At the HSE06-D3//r²SCAN+rVV10 level, benzaldehyde adsorbed on bare α-MoO3(010) (coverage 0.77 × 10¹⁴ cm⁻², molecular state) shows an adsorption energy (negative if bound) of -0.43 eV.